Simulation summary

With r2SCAN, against HSE06's band edges, we obtain for interstitial H in La6Ge2RuS14 in P3 a defect donor level below the conduction band edge of 1.08 eV, an acceptor energy level EA measured from the top of the valence band of 1.13 eV, a distance of the deepest charge transition level from the closer band edge of 1.08 eV and a H⁺ interstitial formation energy at the top of the valence band (chemical potential from H₂ gas) of 0.38 eV.
Calculations on a F interstitial defect (Fᵢ) in trigonal Al₂TeO₆ in P321 with r2SCAN, against HSE06's band edges yield a defect donor level below the conduction band edge of 2.70 eV, a distance of the deepest charge transition level from the closer band edge of 2.37 eV and an acceptor energy level EA measured from the top of the valence band of 2.37 eV.
With r2SCAN+rVV10, against HSE06's band edges, we obtain for a H interstitial defect (Hᵢ) in orthorhombic cadmium beryllium telluride CdBe₄Te₅ in Pmn2₁ a defect donor level below the conduction band edge of 1.45 eV, an acceptor energy level EA measured from the top of the valence band of 0.35 eV, a distance of the deepest charge transition level from the closer band edge of 0.35 eV and a formation energy of H_i⁺ at the VBM of 1.61 eV.
With r2SCAN, against HSE06's band edges, we obtain for interstitial H in B4As3P in Pmn21 a defect donor level below the conduction band edge of 1.14 eV, an acceptor energy level EA measured from the top of the valence band of 0.59 eV, a distance of the deepest charge transition level from the closer band edge of 0.59 eV and a formation energy of H_i⁺ at the VBM of 2.63 eV.
Calculations on a H interstitial defect (Hᵢ) in trigonal sodium iridium sulfide NaIrS₂ in P3̄m1 with r2SCAN, against HSE06's band edges yield a defect donor level below the conduction band edge of 0.92 eV, an acceptor energy level EA measured from the top of the valence band of 1.30 eV and a distance of the deepest charge transition level from the closer band edge of 0.92 eV.
With r2SCAN, against HSE06's band edges, we obtain for a F interstitial defect (Fᵢ) in CaGeO₃ perovskite in Pnma a defect donor level below the conduction band edge of 1.25 eV, an acceptor energy level EA measured from the top of the valence band of 2.63 eV and a distance of the deepest charge transition level from the closer band edge of 1.25 eV.
With r2SCAN, against HSE06's band edges, we obtain for a B substitutional on Si (BSi) in tetragonal ZnBeSi₂N₄ in I4̄ a defect donor level below the conduction band edge of 3.90 eV, a distance of the deepest charge transition level from the closer band edge of 1.37 eV and an acceptor transition level of the dopant relative to the valence-band maximum of 1.37 eV.
With r2SCAN, against HSE06's band edges, we obtain for Si on P's site in In2Al3P5 in Cmc21 a defect donor level below the conduction band edge of 2.29 eV, an acceptor transition level of the dopant relative to the valence-band maximum of 0.59 eV and a distance of the deepest charge transition level from the closer band edge of 0.59 eV.
With r2SCAN, against HSE06's band edges, we obtain for a P substitutional on S (PS) in tetragonal Ag₂BeSiS₄ in I4̄ a defect donor level below the conduction band edge of 2.97 eV, an acceptor energy level EA measured from the top of the valence band of 1.41 eV, a distance of the deepest charge transition level from the closer band edge of 1.41 eV, a peak position of the acceptor luminescence band of 1.75 eV and a classical capture barrier of 3.58 eV.
Calculations on a H interstitial defect (Hᵢ) in orthorhombic indium gallium aluminum arsenide InGa₂AlAs₄ in Pmn2₁ with r2SCAN+rVV10, against HSE06's band edges yield a defect donor level below the conduction band edge of 0.77 eV, an acceptor energy level EA measured from the top of the valence band of 0.65 eV, a distance of the deepest charge transition level from the closer band edge of 0.65 eV and a formation energy of H_i⁺ at the VBM of 1.37 eV.
With r2SCAN, against HSE06's band edges, we obtain for a P substitutional on S (PS) in wurtz-stannite Li₂CdSiS₄ a defect donor level below the conduction band edge of 2.49 eV, an acceptor transition level of the dopant relative to the valence-band maximum of 2.05 eV and a distance of the deepest charge transition level from the closer band edge of 1.82 eV.
With r2SCAN, against HSE06's band edges, we obtain for interstitial H in PbMg15Te16 in I-43m a defect donor level below the conduction band edge of 1.65 eV, an acceptor energy level EA measured from the top of the valence band of 0.76 eV, a distance of the deepest charge transition level from the closer band edge of 0.76 eV and a formation energy of H_i⁺ at the VBM of 1.07 eV.
With r2SCAN, against HSE06's band edges, we obtain for an Ag interstitial defect (Agᵢ) in monoclinic Ca₂HfSiO₆ in P2₁/c a defect donor level below the conduction band edge of 1.74 eV, an acceptor energy level EA measured from the top of the valence band of 4.91 eV and a distance of the deepest charge transition level from the closer band edge of 1.82 eV.
With r2SCAN, against HSE06's band edges, we obtain for a H interstitial defect (Hᵢ) in monoclinic aluminum niobium oxide AlNbO₃ in Cm a defect donor level below the conduction band edge of 0.97 eV, an acceptor energy level EA measured from the top of the valence band of 1.35 eV, a distance of the deepest charge transition level from the closer band edge of 0.97 eV and a formation energy of H_i⁺ at the VBM of 0.89 eV.
Calculations on a F interstitial defect (Fᵢ) in titanite-type CaSi₂O₅ with r2SCAN, against HSE06's band edges yield a defect donor level below the conduction band edge of 5.46 eV.
Calculations on N on O's site in GeSi3O8 in P3221 with r2SCAN, against HSE06's band edges yield a defect donor level below the conduction band edge of 6.78 eV, a depth of the deepest N level of 3.34 eV and an acceptor energy level EA measured from the top of the valence band of 3.63 eV.
With a hydrogen-like model (on r2SCAN's band mass), we obtain for a H interstitial defect (Hᵢ) in monoclinic ordered In₀.₅Ga₁.₅O₃ in Cm (remark: a hydrogen-like estimate) a defect donor level below the conduction band edge of 0.03 eV and a distance of the deepest charge transition level from the closer band edge of 0.03 eV.
With a hydrogen-like model (on r2SCAN's band mass), we obtain for a H interstitial defect (Hᵢ) in cubic spinel Zn₂GeO₄ in Fd3̄m (remark: a hydrogen-like estimate) a defect donor level below the conduction band edge of 0.03 eV and a distance of the deepest charge transition level from the closer band edge of 0.03 eV.
Calculations on a H interstitial defect (Hᵢ) in tetragonal Sr₄Sb₂O in I4̄2d with r2SCAN, against HSE06's band edges yield a defect donor level below the conduction band edge of 0.57 eV, a distance of the deepest charge transition level from the closer band edge of 0.56 eV, an acceptor energy level EA measured from the top of the valence band of 0.56 eV and a formation energy of H_i⁺ at the VBM of 0.52 eV.
Calculations on a H interstitial defect (Hᵢ) in chalcopyrite AgGaTe₂ with r2SCAN+rVV10, against HSE06's band edges yield a defect donor level below the conduction band edge of 0.60 eV, an acceptor energy level EA measured from the top of the valence band of 0.65 eV, a distance of the deepest charge transition level from the closer band edge of 0.60 eV and a formation energy of H_i⁺ at the VBM of 1.28 eV.
Calculations on a H interstitial defect (Hᵢ) in rhombohedral gold scandium sulfide AuScS₂ in R3̄m with r2SCAN, against HSE06's band edges yield a defect donor level below the conduction band edge of 1.12 eV, an acceptor energy level EA measured from the top of the valence band of 1.60 eV, a distance of the deepest charge transition level from the closer band edge of 1.03 eV and a formation energy of H_i⁺ at the VBM of 0.73 eV.
Calculations on a H interstitial defect (Hᵢ) in tetragonal CuHg₂BS₄ in I4̄ with a hydrogen-like model (on r2SCAN's band mass) (remark: a hydrogen-like estimate) yield a defect donor level below the conduction band edge of 0.01 eV and a distance of the deepest charge transition level from the closer band edge of 0.01 eV.
Calculations on a H interstitial defect (Hᵢ) in rhombohedral MgZnTeSe in R3m with r2SCAN, against HSE06's band edges yield a defect donor level below the conduction band edge of 1.25 eV, a distance of the deepest charge transition level from the closer band edge of 0.92 eV, an acceptor energy level EA measured from the top of the valence band of 0.92 eV and a formation energy of H_i⁺ at the VBM of 1.31 eV.
Calculations on a N substitutional on O (NO) in calcium ferrite-type CaAl₂O₄ in Pnma with r2SCAN, against HSE06's band edges yield a defect donor level below the conduction band edge of 5.82 eV, an acceptor energy level EA measured from the top of the valence band of 2.41 eV and a depth of the deepest N level of 2.41 eV.